First-principles data

formula & case & method & remark & result \\
\hline
amorphous InZnO_x (In/Zn = 1/3) & O atom (bonded to 1 In and 3 Zn; 3.90 Å from the defect) at an O vacancy holding two H (charge +2; as one H on metal and a hydroxyl; the missing O was bonded to 4 Zn; nearest metals Zn at 1.9 Å, Zn at 1.9 Å, Zn at 2.1 Å, Zn at 3.2 Å and Zn at 3.4 Å) & r2SCAN meta-GGA & such values missed their lab check; a learned potential made the glass & ¹⁷O C_Q -1.73 MHz; asymmetry parameter η of the electric field gradient tensor 0.37 \\
amorphous In-Zn oxide (In:Zn = 5:1) & O atom (bonded to 4 In; 2.74 Å from the defect) at interstitial H (charge -1; as H on metal; nearest metals Zn at 1.7 Å, In at 2.2 Å, In at 2.4 Å, Zn at 3.1 Å and In at 3.1 Å) & HSE06 on r2SCAN geometries & such values missed their lab check; a learned potential made the glass; usually not the lowest form at this charge; includes a lasting rearrangement of the glass & ¹⁷O C_Q -2.39 MHz \\
amorphous InGaO_x (In/Ga = 3/1) & O atom (bonded to 3 In and 1 Ga; 2.54 Å from the defect) at interstitial H (charge -1; as H on metal; nearest metals In at 1.8 Å, In at 2.3 Å, Ga at 2.4 Å, Ga at 2.6 Å and Ga at 2.9 Å) & r2SCAN meta-GGA & such values missed their lab check; a learned potential made the glass; it may ionize in a larger cell; usually not the lowest form at this charge & ¹⁷O C_Q 3.58 MHz; asymmetry parameter η of the electric field gradient tensor 0.40 \\
In₂O₃ with an amorphous structure & O atom (bonded to 3 In; 3.49 Å from the defect) at two interstitial H from a split H2 (charge 0; as one H on metal and a hydroxyl; the metals nearest to either H are In at 1.9 Å, In at 2.1 Å, In at 2.6 Å, In at 2.6 Å and In at 3.1 Å) & r2SCAN meta-GGA & such values missed their lab check; a learned potential made the glass; includes a lasting rearrangement of the glass & ¹⁷O C_Q 1.76 MHz; asymmetry parameter η of the electric field gradient tensor 0.78 \\
amorphous InZnO_x (In/Zn = 1/2) & O atom (neighbours Zn at 1.97 Å (which has 4 O), Zn at 2.01 Å (4 O), In at 2.15 Å (6 O), Zn at 2.20 Å (4 O); 3.18 Å from the defect) at an O vacancy (charge 0; the missing O was bonded to 2 In and 2 Zn; nearest metals In at 1.7 Å, Zn at 2.1 Å, Zn at 2.4 Å, In at 2.6 Å and Zn at 3.2 Å) & LAK on r2SCAN geometries & such values missed their lab check; a learned potential made the glass; it may ionize in a larger cell & ¹⁷O C_Q -1.46 MHz; asymmetry parameter η of the electric field gradient tensor 0.59 \\
amorphous InGaO_x (In/Ga = 1/5) & O atom (bonded to 3 Ga at 1.86 to 1.96 Å) (the lower in coupling of 2 such), pristine, quenched model 7 & LAK on r2SCAN geometries & such values missed their lab check; a learned potential made the glass & ¹⁷O C_Q 4.80 MHz \\
amorphous GaZnO_x (Ga/Zn = 1/5) & O atom (bonded to 2 Ga and 1 Zn; 2.97 Å from the defect) at an O vacancy (charge 0; the missing O was bonded to 2 Ga and 1 Zn; nearest metals Ga at 1.6 Å, Ga at 1.8 Å, Zn at 2.5 Å, Zn at 3.0 Å and Zn at 3.4 Å) & LAK on r2SCAN geometries & such values missed their lab check; a learned potential made the glass & ¹⁷O C_Q -3.32 MHz \\
amorphous InGaZnO_x (In/Ga/Zn molar ratio 1/4/1) & O atom (bonded to 1 In, 1 Ga and 1 Zn at 1.91 to 2.44 Å), pristine, quenched model 3 & r2SCAN with semicore states & such values missed their lab check; a learned potential made the glass & ¹⁷O C_Q 5.17 MHz \\
amorphous In-Ga-Zn oxide (In:Ga:Zn = 2:3:1) & O atom (bonded to 2 In and 1 Ga at 1.84 to 2.18 Å), defect-free, quenched sample 8 & r2SCAN with semicore states & such values missed their lab check; a learned potential made the glass & ¹⁷O C_Q 4.80 MHz \\
amorphous Ga-Zn oxide (Ga:Zn = 2:1) & O atom (bonded to 1 Ga and 3 Zn; 2.84 Å from the defect) at an O vacancy with one H 3.5 Å away (charge -1; as H on metal; the missing O was bonded to 2 Ga and 1 Zn; the metals nearest to the vacant site are Ga at 1.3 Å, Ga at 1.8 Å, Zn at 2.1 Å, Ga at 3.2 Å and Ga at 3.5 Å) & LAK on r2SCAN geometries & such values missed their lab check; a learned potential made the glass; metals trap two of the electrons & ¹⁷O C_Q 1.95 MHz \\
amorphous InGaO_x (In/Ga = 1/2) & O atom (bonded to 2 In and 1 Ga; 2.90 Å from the defect) at an O vacancy holding one H (charge +1; as H on metal; the missing O was bonded to 2 In and 1 Ga; nearest metals Ga at 1.7 Å, In at 2.1 Å, In at 2.3 Å, Ga at 3.4 Å and Ga at 3.5 Å) & LAK on r2SCAN geometries & such values missed their lab check; a learned potential made the glass & ¹⁷O C_Q 4.30 MHz \\
amorphous GaZnO_x (Ga/Zn = 5/1) & O atom (bonded to 3 Ga at 1.83 to 1.99 Å), pristine, quenched model 4 & LAK on r2SCAN geometries & such values missed their lab check; a learned potential made the glass & ¹⁷O C_Q 5.15 MHz \\
amorphous InZnO_x (In/Zn = 1/1) & O atom (bonded to 1 In and 3 Zn; 3.92 Å from the defect) at an O vacancy holding two H (charge +2; as one H on metal and a hydroxyl; the missing O was bonded to 3 In and 1 Zn; nearest metals Zn at 1.8 Å, In at 2.2 Å, In at 2.3 Å, In at 2.8 Å and In at 3.0 Å) & HSE06 on r2SCAN geometries & such values missed their lab check; a learned potential made the glass & ¹⁷O C_Q -3.03 MHz \\
amorphous InGaZnO_x (In/Ga/Zn molar ratio 10/1/1) & O atom (neighbours In at 2.07 Å (which has 5 O), In at 2.18 Å (6 O), In at 2.18 Å (6 O); 1.93 Å from the defect) at an O vacancy (charge +2; the missing O was bonded to 4 In; nearest metals In at 2.1 Å, In at 2.2 Å, In at 2.5 Å, In at 2.7 Å and In at 3.0 Å) & r2SCAN meta-GGA & such values missed their lab check; a learned potential made the glass; includes a lasting rearrangement of the glass & ¹⁷O C_Q 4.22 MHz; asymmetry parameter η of the electric field gradient tensor 0.37 \\
amorphous InZnO_x (In/Zn = 2/1) & O atom (bonded to 3 In; 2.93 Å from the defect) at an O vacancy holding one H (charge +1; as H on metal; the missing O was bonded to 2 In and 2 Zn; nearest metals Zn at 1.8 Å, Zn at 2.0 Å, In at 2.1 Å, In at 3.0 Å and In at 3.7 Å) & HSE06 on r2SCAN geometries & such values missed their lab check; a learned potential made the glass; includes a lasting rearrangement of the glass & ¹⁷O C_Q 4.39 MHz \\
amorphous In-Ga-Zn oxide (In:Ga:Zn = 5:1:3) & O atom (bonded to 4 In; 2.69 Å from the defect) at an O vacancy holding one H (charge +1; as H on metal; the missing O was bonded to 4 In; nearest metals In at 2.0 Å, In at 2.0 Å, In at 2.3 Å, In at 3.6 Å and In at 3.6 Å) & LAK on r2SCAN geometries & such values missed their lab check; a learned potential made the glass & ¹⁷O C_Q -2.41 MHz \\
amorphous In-Ga oxide (In:Ga = 2:1) & O atom (bonded to 1 In and 2 Ga; 2.96 Å from the defect) at an O vacancy holding one H (charge +1; as H on metal; the missing O was bonded to 1 In and 2 Ga; nearest metals Ga at 1.8 Å, Ga at 2.0 Å, In at 2.6 Å, In at 3.3 Å and In at 3.3 Å) & r2SCAN meta-GGA & such values missed their lab check; a learned potential made the glass & ¹⁷O C_Q 5.04 MHz; asymmetry parameter η of the electric field gradient tensor 0.56 \\
amorphous InGaZnO_x (In/Ga/Zn molar ratio 1/3/6) & O atom (of a hydroxyl; neighbours Ga at 1.96 Å (which has 5 O), Zn at 2.00 Å (4 O); H at 0.976 Å; 0.98 Å from the defect) at interstitial H (charge +1; as a hydroxyl; nearest metals Ga at 2.4 Å, Zn at 2.6 Å, Zn at 2.6 Å, Ga at 2.8 Å and Zn at 3.1 Å) & HSE06 on r2SCAN geometries & such values missed their lab check; a learned potential made the glass & ¹⁷O C_Q -5.87 MHz; asymmetry parameter η of the electric field gradient tensor 0.55 \\
amorphous InGaZnO_x (In/Ga/Zn molar ratio 3/1/1) & O atom (bonded to 3 In and 1 Zn; 3.44 Å from the defect) at an O vacancy (charge +2; the missing O was bonded to 3 In and 1 Zn; nearest metals In at 2.5 Å, In at 2.6 Å, Zn at 2.7 Å, In at 2.9 Å and In at 3.4 Å) & r2SCAN meta-GGA & such values missed their lab check; a learned potential made the glass & ¹⁷O C_Q 2.02 MHz; asymmetry parameter η of the electric field gradient tensor 0.70 \\
InGaZnO₄ with an amorphous structure & O atom (bonded to 2 In and 1 Ga; 2.79 Å from the defect) at an O vacancy holding one H (charge -1; as H on metal; the missing O was bonded to 2 Ga and 1 Zn; nearest metals Ga at 1.5 Å, Ga at 1.5 Å, Zn at 2.0 Å, Zn at 3.8 Å and In at 3.8 Å) & LAK on r2SCAN geometries & such values missed their lab check; a learned potential made the glass; metals trap two of the electrons, and in HSE06 such forms are almost never as stable as charge +1 & ¹⁷O C_Q 4.05 MHz \\
amorphous InGaZnO_x (In/Ga/Zn molar ratio 4/1/1) & O atom (bonded to 1 In, 1 Ga and 1 Zn; to 2 In, 1 Ga and 1 Zn without the defect; 2.54 Å from the defect) at an O vacancy with one H 4.0 Å away (charge -1; as H on metal; the missing O was bonded to 4 In; the metals nearest to the vacant site are In at 1.7 Å, In at 1.9 Å, In at 2.0 Å, Zn at 3.7 Å and Ga at 3.8 Å) & HSE06 on r2SCAN geometries & such values missed their lab check; a learned potential made the glass; metals trap two of the electrons, and in HSE06 such forms are almost never as stable as charge +1 & ¹⁷O C_Q 4.89 MHz \\
amorphous In-Ga-Zn oxide (In:Ga:Zn = 1:1:2) & O atom (bonded to 2 Ga and 1 Zn; 3.42 Å from the defect) at an O vacancy (charge 0; the missing O was bonded to 2 Ga and 1 Zn; nearest metals Ga at 1.5 Å, Ga at 1.7 Å, Zn at 2.0 Å, Zn at 3.5 Å and Ga at 3.6 Å) & r2SCAN meta-GGA & such values missed their lab check; a learned potential made the glass & ¹⁷O C_Q 5.54 MHz; asymmetry parameter η of the electric field gradient tensor 0.16 \\
amorphous In-Ga oxide (In:Ga = 1:1) & O atom (bonded to 2 In and 1 Ga; 3.67 Å from the defect) at interstitial H (charge -1; as a hydroxyl; nearest metals Ga at 2.4 Å, In at 2.7 Å, In at 2.8 Å, Ga at 3.0 Å and Ga at 3.1 Å) & r2SCAN meta-GGA & such values missed their lab check; a learned potential made the glass; it may ionize in a larger cell; metals trap two of the electrons, and in HSE06 such forms are almost never as stable as charge +1 & ¹⁷O C_Q 4.14 MHz; asymmetry parameter η of the electric field gradient tensor 0.64 \\
amorphous InGaZnO_x (In/Ga/Zn molar ratio 1/2/1) & O atom (bonded to 2 In and 1 Ga at 1.84 to 2.13 Å), pristine, quenched model 6 & LAK on r2SCAN geometries & such values missed their lab check; a learned potential made the glass & ¹⁷O C_Q 5.47 MHz \\
amorphous InZnO_x (In/Zn = 1/5) & O atom (bonded to 1 In and 3 Zn at 1.98 to 2.44 Å), pristine, quenched model 6 & r2SCAN with semicore states & such values missed their lab check; a learned potential made the glass; the sign means little, as η is near 1 & ¹⁷O C_Q 2.37 MHz \\
amorphous InGaZnO_x (In/Ga/Zn molar ratio 2/1/2) & O atom (bonded to 1 In and 3 Zn; 2.52 Å from the defect) at an O vacancy holding one H (charge -1; as H on metal; the missing O was bonded to 1 Ga and 3 Zn; nearest metals Zn at 1.7 Å, Ga at 2.1 Å, Zn at 2.5 Å, Zn at 2.8 Å and In at 2.8 Å) & HSE06 on r2SCAN geometries & such values missed their lab check; a learned potential made the glass; it may ionize in a larger cell; metals trap two of the electrons, and in HSE06 such forms are almost never as stable as charge +1 & ¹⁷O C_Q 1.61 MHz \\
amorphous InGaZnO_x (In/Ga/Zn molar ratio 5/1/6) & O atom (bonded to 3 In; 2.98 Å from the defect) at an O vacancy holding one H (charge -1; as H on metal; the missing O was bonded to 2 In and 2 Zn; nearest metals Zn at 2.0 Å, In at 2.0 Å, Zn at 2.2 Å, In at 2.4 Å and Zn at 3.1 Å) & LAK on r2SCAN geometries & such values missed their lab check; a learned potential made the glass; it may ionize in a larger cell; metals trap two of the electrons, and in HSE06 such forms are almost never as stable as charge +1 & ¹⁷O C_Q 4.39 MHz \\
amorphous GaZnO_x (Ga/Zn = 1/2) & O atom (bonded to 1 Ga and 2 Zn; 3.79 Å from the defect) at an O vacancy holding two H (charge 0; as two H on metals; the missing O was bonded to 2 Ga and 1 Zn; nearest metals Zn at 1.7 Å, Ga at 2.3 Å, Ga at 2.3 Å, Zn at 3.4 Å and Ga at 3.4 Å) & LAK on r2SCAN geometries & such values missed their lab check; a learned potential made the glass & ¹⁷O C_Q 3.98 MHz \\
amorphous InGaZnO_x (In/Ga/Zn molar ratio 3/2/1) & O atom (bonded to 2 In and 2 Ga; 2.74 Å from the defect) at an O vacancy with two H 2.1 and 4.1 Å away (charge +2; as one H on metal and a hydroxyl; the missing O was bonded to 1 In and 2 Ga; the metals nearest to the vacant site are Ga at 2.4 Å, In at 2.5 Å, Ga at 2.6 Å, In at 3.2 Å and In at 3.3 Å) & LAK on r2SCAN geometries & such values missed their lab check; a learned potential made the glass & ¹⁷O C_Q -2.76 MHz \\